DFT results

We ran RPBE on trigonal Fe-Co-Ga compound Fe2Co3Ga(11-21) (P-3m1) and found that its surface energy is 2.10 J m-2. We ran r²SCAN+rVV10, against HSE06's band edges on the point defect B_C in triclinic C3H3O3N7 (P-1) and found that its ionisation energy of the defect's deepest level with respect to the closer band edge is 1.59 eV, its donor transition level below the conduction band minimum is 4.13 eV and its dopant acceptor level above the VBM is 1.59 eV.